Computed values

According to r²SCAN, GePt2Si (Pmc21) has a volume of 15.8 Å3/atom.
At the r2SCAN+D3(BJ) level, HfN8Si3Zr2 (Pm) (remark: doubtful: it includes the strain energy of another functional's geometry) shows a formation energy of -1.24 eV per atom.
At the GGA-PBEsol level, the (11-20) surface of AsBeNa (P63/mmc) (d_slab = 9.6 Å) shows an ionization potential of 4.63 eV.
At the GGA-PBE level, NiSnAs2 (R3m) shows a formation energy of -0.02 eV per atom.
According to MACE-MPA-0 (machine-learned potential), a H_i (q = 0) center in body-centered cubic Au (pure-element reservoirs, 32-atom supercell) has an E_f of 0.69 eV.
At the r2SCAN+D4 level, BiSbSeTe2 (R3m) shows a theoretical energy gap between occupied and unoccupied states of 0.197 eV.
According to GGA-PBE, the (110) surface of InLiO (P4/mmm) (d_slab = 6.2 Å) has a N(E) within ~0.2 eV of E_F of 0.184 states/eV per atom.
According to GGA-PBEsol, the (11-20) surface of AlAsGaSb (P3m1) (d_slab = 6.2 Å) has an average nearest-neighbour interatomic distance of 2.488 Å, an extent of the slab's atomic coordinates along the surface normal of 4.849 Å and a shortest interatomic distance of 2.414 Å.
At the EAM (force field) level, NiPd (C2/m) (remark: without LO-TO splitting) shows an ω_max(Γ) of 253 1/cm.
At the GGA-PBE level, a V_Mg (q = 0) center (site 2 of 2) in GeMg4O8Si (P3m1) (pure-element reservoirs, 28-atom supercell) (remark: doubtful: it includes the strain energy of another functional's geometry) shows an E_f of 10.34 eV.
According to optB88-vdW, C6LiNa5 (Imm2) (remark: doubtful: it includes the strain energy of another functional's geometry) has a formation energy of 0.04 eV per atom.
According to LDA, the (110) surface of thortveitite-type Ge2In2O7 (C2/m) (d_slab = 5.3 Å) (remark: doubtful: it includes the strain energy of another functional's geometry) has a γ_surf of 1.29 J m-2.
According to LDA, MnBi2Se2Te2 (P1) has a theoretical largest spacing between adjacent energy levels near the Fermi level of 0.511 eV and a theoretical energy gap between occupied and unoccupied states of 0.511 eV.
According to LDA, a nanosheet of Bi2MnS2Te2 (R3m) (1-layer) has a largest single-site spin moment (m_max) of 4.603 μ_B.
At the GGA-PBEsol level, a Zn_In center (4-fold site) in AlGaIn2O6 (Cm) (site fraction 1/6) shows a length of lattice vector a of 12.66 Å, a cell length b of 3.179 Å, a unit cell dimension c of 5.931 Å, an average distance from the impurity site to the 4 nearest atoms of 1.907 Å and a change in average atomic volume of 1.125 %.
At the vdW-DF-cx level, the (110) surface of RuNiAl2 (P4/mmm) (4.2 Å film) shows a N(E) within ~0.2 eV of E_F of 0.734 states/eV per atom.